Simulation summary

HISS run on Cu on In's site near the interface of amorphous Al2O3 on bixbyite In2O3(001), 3.7 Å into the bixbyite In2O3 from interface 1 (remark: one site in one model; the same calculation in HSE06 missed its lab check) finished: 0/-1 thermodynamic transition level with respect to the VBM of bixbyite In2O3 = 1.48 eV